Computed values

Crystal; System; Method; Remark; A_iso(³¹P) [MHz]; Anisotropic part of the ³¹P hyperfine tensor, (A∥ − a_iso)/2 [MHz]
gallium phosphide (GaP); Pd_Ga center, charge 0, spin 3/2, about Td symmetry, nucleus: P with 1 Pd at 2.36 Å and 3 Ga at 2.36 Å, 2.36 Å from the atom with the most spin, mean of 4 alike; PBEsol on HSE06 geometries; "the ground state is unsure; the isotropic part lacks core polarization; in a test radical the isotropic part was over 25% off the all-electron value"; 69.8; 24.7